First-principles data

| compound | space group | functional | E$_{form}$ [eV atom⁻¹] |
|---|---|---|---|
| trigonal Ga$_3$Sc$_2$LaN$_6$ | P3m1, trigonal | PET-MAD-S 1.6 (machine-learned potential) | -0.96 |